Calculated properties

At the DFT (r2SCAN) level, the Ba-Bi compound BaBi₂ (space group Fd3̄m) shows a magnetic moment per atom of 0.00 Bohr magnetons per atom. According to DFT (r2SCAN), Pa2CO2 (space group P-3m1) has a magnetic moment per atom of 0.00 Bohr magnetons per atom. According to DFT (r2SCAN), the Pd-Al compound PdAl₅ (space group I4/mcm) has a magnetic moment per atom of 0.00 Bohr magnetons per atom. At the r2SCAN+rVV10 level, LaHg₂I₃ (lanthanum mercury iodide) (space group Cmcm) shows a magnetic moment per atom of 0.00 Bohr magnetons per atom.